| Compound | Theory | Remark | Result |
|---|---|---|---|
| P-6m2 GaSe(0001) on P-3m1 Er2O2Se(0001), fit 2 | r2SCAN+rVV10 | - | work per unit area to separate the interface into two free surfaces 0.295 J/m^2; shortest interatomic distance across the interface 3.17 Å; interface dipole -0.120 eV |
| TiN(001) on top of rock salt-type KBr(001) | r2SCAN+rVV10 | this method failed a lab check: a work of adhesion's change between two substrates | reversible work per unit area to separate the interface into two free surfaces 0.350 J/m^2; interfacial work of adhesion (bounded above by 2γ of the metal) 0.345 J/m^2; wetting angle θ 144 ° |